According to PBEsol, La2BiAs (space group P4/mmm) (at 2 GPa) has a V/N of 30.9 Å3/atom.

According to PBEsol, RhCo3Ni2Cu6 (space group I4/mmm) has a V/N of 11.2 Å3/atom.

At the r2SCAN+D3(BJ) level, LiAg2PCl6 (space group R3) shows a V/N of 31.3 Å3/atom.

According to r2SCAN, CuS2O7 (space group P-1) (at 3 GPa) has a lattice parameter a of 4.906 Å, a b lattice parameter of 6.606 Å, a cell length c of 8.006 Å, a mass density of 3.154 g cm⁻³, an average nearest-neighbor distance of 1.505 Å and a min. O–1NN distance of 1.421 Å.